* Mn diffusion along the symmetric tilt grain boundary of hcp Ru with boundary plane (11-24) and tilt axis [1-100]: RPBE (remark: the same calculation in r2SCAN missed its lab check) energy difference between substitutional Mn and the most stable state of Mn there 0.00 eV, energy difference between the substitutional Mn–vacancy pair on Ru sites and the most stable state of Mn there 1.18 eV, energy of the Mn interstitial/interstitialcy relative to the lowest-energy Mn configuration there 0.27 eV